Computed values

With r2SCAN + spin-orbit coupling, we obtain for hexagonal manganese titanium oxide (MnTi3O8) (P63mc) an orbital moment μ_L of Mn for spins parallel to the c axis of -0.013 Bohr magnetons and a Mn orbital magnetic moment (spin quantization axis along a) of -0.014 Bohr magnetons.

With r2SCAN + spin-orbit coupling, we obtain for orthorhombic intermetallic VFeNiRh (Pmmm) a Ni orbital moment for magnetization along the b axis of 0.021 Bohr magnetons and a Rh orbital moment for magnetization along the b axis of 0.027 Bohr magnetons.

Calculations on monoclinic rubidium manganese tin bromide (RbMnSnBr5) (C2/c) with r2SCAN + spin-orbit coupling yield an orbital moment μ_L of Mn for spins parallel to [1 0 0.20] of 0.015 Bohr magnetons and a Mn orbital moment for magnetization along the b axis of 0.014 Bohr magnetons.

Calculations on orthorhombic manganese carbide (Mn2C) (Pnnm) with r2SCAN + spin-orbit coupling yield a Mn orbital magnetic moment (spin quantization axis along a) of 0.014 Bohr magnetons and a Mn orbital moment for magnetization along the b axis of 0.013 Bohr magnetons.

With r2SCAN + spin-orbit coupling, we obtain for monoclinic intermetallic VFe2Pt8 (C2/m) an orbital moment μ_L of Fe for spins parallel to [0.49 0 1] of 0.081 Bohr magnetons, a V orbital moment for magnetization along the b axis of 0.026 Bohr magnetons and a Fe orbital moment for magnetization along the b axis of 0.071 Bohr magnetons.

With r2SCAN + spin-orbit coupling, we obtain for tetragonal intermetallic FePd3Al4 (P4/mmm) an orbital moment μ_L of Fe for spins parallel to the c axis of 0.032 Bohr magnetons and a Fe orbital magnetic moment (spin quantization axis along a) of 0.040 Bohr magnetons.

With r2SCAN + spin-orbit coupling, we obtain for tetragonal intermetallic CrNi9Ga2 (P4/mmm) an orbital moment μ_L of Cr for spins parallel to the c axis of 0.002 Bohr magnetons and a Cr orbital magnetic moment (spin quantization axis along a) of 0.002 Bohr magnetons.

Calculations on Mn2Ir6B (Fm-3m) with r2SCAN + spin-orbit coupling yield an orbital moment μ_L of Mn for spins parallel to the c axis of 0.057 Bohr magnetons and a Mn orbital magnetic moment (spin quantization axis along a) of 0.066 Bohr magnetons.